Computed values

With r2SCAN with spin–orbit coupling, we obtain for rhombohedral Na<sub>3</sub>Ag<sub>3</sub>W<sub>2</sub>O<sub>6</sub>F<sub>6</sub> in R-3, No. 148 a spin-splitting energy ΔE (VB) of 0.00 meV, a valence-band spin-splitting coefficient α of 0.00 eV Å, a CB spin splitting of 0.00 meV and a k-linear conduction-band spin-splitting coefficient of 0.00 eV Å.